harmonic transition-state theory on rev-vdW-DF2 predicts that transfer of CH2CHCHCH from adsorbed Ru(CH2CHCHCH) to the Ru(0001) surface, leaving a Ru adatom (remark: this method missed its lab check on barriers) has a log10 k_fwd (s⁻¹) at 200 °C of 8.2, a log10 k_fwd (s⁻¹) at 300 °C of 9.0, a log10 k_fwd (s⁻¹) at 400 °C of 9.6 and a log10 of the site-normalized backward rate constant in s⁻¹ at unit coverages, 300 °C of 7.0.
harmonic transition-state theory on optB88-vdW//rev-vdW-DF2 predicts that the transfer of one (CH3)3CN ligand from adsorbed Mo((CH3)3CN)2 to the Mo(111) surface (leaving adsorbed Mo((CH3)3CN)) (remark: the same calculation in rev-vdW-DF2 missed its lab check on barriers) has a log10 k_fwd (s⁻¹) at 200 °C of -0.1, a log10 k_fwd (s⁻¹) at 300 °C of 2.2, a log10 k_fwd (s⁻¹) at 400 °C of 3.8 and a log10 of the site-normalized backward rate constant in s⁻¹ at unit coverages, 300 °C of 7.8.